Calculated properties

SevenNet-l3i5 (machine-learned potential) predicts that Mn2Pd3Ni3 (Pmmm, No. 47) has an energy of formation of -0.14 eV/atom.